At the rev-vdW-DF2 level, Pd2GeS6 (space group C2/m) shows a volume per atom of 19.3 Å³/atom.
According to LDA, HfCo6Ge6 (space group P6/mmm) (remark: doubtful: it includes the strain energy of another functional's geometry) has a heat of formation of -0.43 eV per atom.
According to OFR2, VW3C2N2 (space group P3m1) (remark: doubtful: it includes the strain energy of another functional's geometry) has a heat of formation of -0.44 eV per atom.
According to vdW-DF2, Ag3CuBr8 (space group R-3m) has a heat of formation of -0.61 eV per atom.
At the HSE06 level, Y4Al5Zn (space group Amm2) shows a D(E) averaged from about 0.2 eV below to about 0.2 eV above EF of 0.610 states/eV per atom.
According to r2SCAN, Co3Pd5 (space group Pmm2) has a net magnetization of 0.95 μB/atom.
According to PET-OMat-S (machine-learned potential), GaB2As2Sb (space group Imm2) has a VRH shear modulus G of 48.41 GPa, a VRH-averaged elastic modulus E of 122.1 GPa, a Poisson's ratio from the Hill-averaged bulk and shear moduli of 0.261, a hardness (Vickers, empirical estimate) of 7.311 GPa, a polycrystalline longitudinal sound velocity of 5.210 km/s and a transverse elastic wave velocity in the polycrystal of 2.962 km/s.
According to r2SCAN, MnAuZn6 (space group P4/mmm) (↑↓↑↓ spin stacking of (100) planes) has a net magnetization of 0.00 μB/atom.
According to TPSS, Zr4Co7Ge6 (space group Im-3m) (remark: doubtful: it includes the strain energy of another functional's geometry) has a heat of formation of -0.66 eV per atom.
At the r2SCAN level, Ti3VN4 (space group Cmmm) (-2.25% biaxial strain in the (001) plane) shows a D(E) averaged from about 0.2 eV below to about 0.2 eV above EF of 0.453 states/eV per atom, an elastic strain energy of 19.84 meV atom⁻¹ and a half-trace of the in-plane stress tensor (compression negative) of -15.45 GPa.
According to AM05, Ti2Nb3Ru5 (space group P4/mmm) (shear strain of +3% between the [001] and [110] directions) has a D(E) averaged from about 0.2 eV below to about 0.2 eV above EF of 0.926 states/eV per atom.
According to PET-OMat-S (machine-learned potential), ZrFeCoGa (space group F-43m) has an incompressibility of 161 GPa.
According to PET-OMat-S (machine-learned potential), CaLaIrZn (space group Amm2) has a VRH shear modulus G of 23.74 GPa, a VRH-averaged elastic modulus E of 62.51 GPa, a Poisson's ratio from the Hill-averaged bulk and shear moduli of 0.317, a polycrystalline longitudinal sound velocity of 3.483 km/s, a transverse elastic wave velocity in the polycrystal of 1.804 km/s and a θD from elastic constants of 206.0 K.
At the PBEsol level, C14H18Br2At2N2 (space group P-1) (+1.5% [100] uniaxial strain, lateral dimensions fixed) shows a computed bandgap energy of 2.42 eV.
Measurements on unstrained SiC (6H, P63mc) find a hole mass of 1 m_e. At the r2SCAN level, moissanite-6H (silicon carbide) (shear strain of +5.4% between the [11-20] and [1-100] directions) shows a directional harmonic mean hole mass ⟨1/mh*⟩⁻¹ of 0.618 m0, an elastic strain energy of 19.50 meV atom⁻¹ and a shearing stress of 11.20 GPa.
According to rev-vdW-DF2, MnFeS2 (space group P-4m2) (remark: doubtful) has a lowest zone-center optical phonon frequency (negative if imaginary) of 201.8 1/cm.
At the rev-vdW-DF2 level, NiGeS2 (space group P4/nmm) shows a volume per atom of 18.7 Å³/atom.
At the SevenNet-l3i5 (machine-learned potential) level, FeCo4Ga5 (space group P4/mmm) shows an incompressibility of 171 GPa.
According to PET-MAD-S 1.6 (machine-learned potential), Hg2Cd3Te5 (space group R3m) has a volume per atom of 35.3 Å³/atom.
According to PET-OMat-S (machine-learned potential), MnFe4Ni15 (space group P4/mmm) has a lowest zone-center optical phonon frequency (negative if imaginary) of 71.43 1/cm.
At the r2SCAN level, Ca5Au4Mg (space group P4/mmm) shows a unit-cell parameter a of 3.649 angstrom, a c lattice constant of 18.79 angstrom, a calculated density of 6.719 g/cm3 and an average nearest-neighbour interatomic distance of 3.145 angstrom.
At the PBEsol level, SrMg3PbN4 (space group P-1) (P1 order with 27% unlike pairs) (remark: doubtful: it relaxed to a cell whose proportions differ from the given one's by over 8%) shows a computed bandgap energy of 0.45 eV.
According to PBEsol, NaPuCO5 (space group P63/mmc) (+1.2% (11-20) biaxial strain) has a volume per atom of 12.9 Å³/atom.
According to PET-MAD-S 1.6 (machine-learned potential), Pb3Zn3S2Se4 (space group P3m1) has a volume per atom of 28.6 Å³/atom.